r²SCAN run on Ti3AlC4 (Pm-3m) finished: phonon energy at 50% accumulation of the 77 K electrical resistivity = 29 meV
r²SCAN + SOC run on Cd2GeSiAs4 (I-4), free holes (remark: The undoped crystal's own electrons and holes change the coefficient by 10 μV/K or more up to 10¹⁸ per cm³ at 900 K, and the second set's often at heavier doping and lower temperature too. Those values hang on the gap, and on giving electrons and holes the same relaxation time. r2SCAN usually makes a gap too narrow. HSE06 gives these bands a gap of 1.01 eV) finished: peak τ-scaled power factor σS²/τ at 300 K under the constraint abs(S) ≥ 100 μV K⁻¹ = 7.0 ×10¹⁰ W/(m K² s), peak τ-scaled power factor σS²/τ at 600 K under the constraint abs(S) ≥ 100 μV K⁻¹ = 30 ×10¹⁰ W/(m K² s)